bismuth sodium titanate in R3, +2.4% (0001) biaxial strain by DFT (LDA) → CBM effective mass 0.85 m_e
1T-Gd2CCl2 by LDA+U (remark: doubtful: the gap is so narrow that the bands may be inverted) → CBM effective mass 0.24 m_e
C11H13ClN2O in P-1, +1.5% uniaxial deformation along [100] by r2SCAN+D3(BJ) (remark: doubtful) → CBM effective mass 5.27 m_e
Cd5SeTe4 in I-4, +2.25% shear strain between [110] and [001] by DFT-PBEsol → CBM effective mass 0.05 m_e
CuLa2LiO2S2 in P-4m2 by DFT-PBEsol (remark: doubtful) → CBM effective mass 0.52 m_e
LaSiO in R-3m by hybrid DFT (HSE06) → CBM effective mass 0.31 m_e
IrCsS2 in R3m by DFT-PBEsol → CBM effective mass 0.48 m_e
Pb3Be2S5 in I4/mmm by DFT-PBEsol → CBM effective mass 0.18 m_e
CFN in Imm2, at 3 GPa by DFT (LDA) → CBM effective mass 0.93 m_e
rubidium hexachlorostannate in Fm-3m, at the lattice parameters of K2SnCl6 by WC → CBM effective mass 0.40 m_e
Bi2LaO4Cl in P4/mmm, +1% biaxial strain in (001), no Poisson relaxation by PBEsol+D3(BJ)-ATM → CBM effective mass 0.26 m_e
C17H10N5O8Se4 in P-1 by rMS-RPBEl (remark: doubtful) → CBM effective mass 6.49 m_e